interstitially incorporated O close to where the SiO2 film meets the 4H-SiC(11-20) substrate, 1.7 Å into the 4H-SiC from interface 2, bonded to 3 Si at charge +2, bonded to 1 C + 1 Si at charge -2 by HSE06 (remark: one site in one model; a metastable level; includes a wider rearrangement of the stack; this method missed its lab check) => transition level above valence band of 4H-SiC (-1/-2) 2.96 eV, transition level below conduction band of 4H-SiC (-1/-2) 0.17 eV, transition level above valence band of amorphous SiO2 (-1/-2) 5.08 eV, transition level below conduction band of amorphous SiO2 (-1/-2) 2.40 eV